Simulation summary

silanol-terminated SiO2(101) in the α-cristobalite structure, α_OH = 4.9 OH/nm² (single silanols only), reaction O-Mn(iPr-amd)* + H2S → O-Mn(SH)* + HiPr-amd (co-reactant's ligand exchange; following O-H* + Mn(iPr-amd)2 → O-Mn(iPr-amd)* + HiPr-amd; the grafted Mn is bonded to one O and one OH of the surface; iPr-amd = N,N'-diisopropylacetamidinato), periodic surface cell, 1.63 nm²
functional: transition-state theory on r²SCAN+rVV10
remark: this method missed its lab check on barriers; a barrierless path may exist; a lower path may exist; the products lie above the transition state
log10 of the rate of crossing the barrier in s⁻¹ (from the gas at 1 Torr, per free site, 200 °C): 4.6
log10 of the rate of crossing the barrier in s⁻¹ (from the gas at 1 Torr, per free site, 300 °C): 4.2
log10 of the rate of crossing the barrier in s⁻¹ (from the gas at 1 Torr, per free site, 400 °C): 3.9
log10 of the rate constant of crossing the barrier in s⁻¹ (from the adsorbed state, 100 °C): 10.3
log10 of the rate constant of crossing the barrier in s⁻¹ (from the adsorbed state, 200 °C): 10.7
log10 of the rate constant of crossing the barrier in s⁻¹ (from the adsorbed state, 300 °C): 11.0